Computed values

crystal  space group  system  method  result
In9SnBi2  P4/mmm  +0.5% biaxial strain in the (001) plane  r2SCAN  density of states within about 0.4 eV of the Fermi level 0.488 states/eV per atom
Ca4Ni4Si3Ge  R3  +4.5% biaxial strain in the (0001) plane  HSE06  density of states within about 0.4 eV of the Fermi level 0.270 states/eV per atom; energy relative to the unstrained cell 29.74 meV/atom; mean in-plane stress, positive in tension 5.058 GPa